[r2SCAN+rVV10] Pd_3 adsorbed on pristine β-Mo2N(001), most stable cluster geometry obtained, surface reaction not included (remark: this method missed its lab check; the slab's magnetism may be an artefact): energy gain per atom on clustering of isolated adatoms (positive if clustering is favorable) = -0.17 eV, Eb = (E_slab + n E_atom − E_cluster/slab)/n = 4.22 eV
[r2SCAN+rVV10] palladium cluster containing 3 atoms, supported on ruthenium(0001), most stable cluster geometry obtained, surface reaction not included (remark: this method missed its lab check): energy gain per atom on clustering of isolated adatoms (positive if clustering is favorable) = 0.22 eV, ΔE for detaching one adatom to infinite separation on the surface = 0.42 eV, Eb = (E_slab + n E_atom − E_cluster/slab)/n = 4.32 eV
[HSE06+D3(BJ)//r2SCAN+rVV10] Mo2 cluster on a (101)-oriented α-cristobalite SiO2 substrate with an areal density of 4.9 Si-CH3/nm², most stable cluster geometry obtained, surface reaction not included (remark: the same calculation in r2SCAN+rVV10 missed its lab check; rests on an intact structure that is metastable against reacting with the surface): energy gain per atom on clustering of isolated adatoms (positive if clustering is favorable) = 1.16 eV, ΔE for detaching one adatom to infinite separation on the surface = 2.31 eV, Eb = (E_slab + n E_atom − E_cluster/slab)/n = 1.53 eV
[RPBE] 5-atom Cu cluster on TiN(111) terminated by a complete NH layer at the positions of the next N layer, most stable cluster geometry obtained, surface reaction not included (remark: the same calculation in r2SCAN+rVV10 missed its lab check; an idealized termination): energy gain per atom on clustering of isolated adatoms (positive if clustering is favorable) = 0.70 eV, ΔE for detaching one adatom to infinite separation on the surface = 1.67 eV, formation energy per atom relative to the bulk metal = 1.32 eV, Eb = (E_slab + n E_atom − E_cluster/slab)/n = 1.72 eV, splitting energy into 3-atom + 2-atom adsorbed clusters = 1.10 eV
[r2SCAN+rVV10] Cu_5 on single-layer MoS2, most stable cluster geometry obtained, surface reaction not included (remark: this method missed its lab check): energy gain per atom on clustering of isolated adatoms (positive if clustering is favorable) = 0.75 eV, ΔE for detaching one adatom to infinite separation on the surface = 1.18 eV, formation energy per atom relative to the bulk metal = 1.61 eV, Eb = (E_slab + n E_atom − E_cluster/slab)/n = 2.52 eV, splitting energy into 3-atom + 2-atom adsorbed clusters = 1.81 eV
[rev-vdW-DF2] a 4-atom Ru cluster on bare MgO(100), lowest form found, unreacted with the surface (remark: the same calculation in r2SCAN+rVV10 missed its lab check): energy gain per atom on clustering of isolated adatoms (positive if clustering is favorable) = 2.43 eV, ΔE for detaching one adatom to infinite separation on the surface = 3.72 eV, formation energy per atom relative to the bulk metal = 3.29 eV, Eb = (E_slab + n E_atom − E_cluster/slab)/n = 3.87 eV, splitting energy into 2-atom + 2-atom adsorbed clusters = 3.99 eV
[r2SCAN+rVV10] 6-atom nickel cluster supported on hydroxylated α-Al2O3(0001) bearing 15.3 bridging OH per square nanometre, most stable cluster geometry obtained, surface reaction not included (remark: this method missed its lab check; the flat form isn't level): energy gain per atom on clustering of isolated adatoms (positive if clustering is favorable) = 1.59 eV, formation energy per atom relative to the bulk metal = 2.05 eV, Eb = (E_slab + n E_atom − E_cluster/slab)/n = 2.80 eV, splitting energy into 4-atom + 2-atom adsorbed clusters = 2.48 eV, splitting energy into 3-atom + 3-atom adsorbed clusters = 3.52 eV
[r2SCAN+rVV10] a 6-atom Cu cluster on monolayer 1T-SnS2, lowest form found, unreacted with the surface (remark: this method missed its lab check; a larger cell may hold a lower, longer shape; rests on an intact structure that is metastable against reacting with the surface): energy gain per atom on clustering of isolated adatoms (positive if clustering is favorable) = -0.19 eV, ΔE for detaching one adatom to infinite separation on the surface = 0.08 eV, formation energy per atom relative to the bulk metal = 1.16 eV, Eb = (E_slab + n E_atom − E_cluster/slab)/n = 2.98 eV, splitting energy into 4-atom + 2-atom adsorbed clusters = 0.58 eV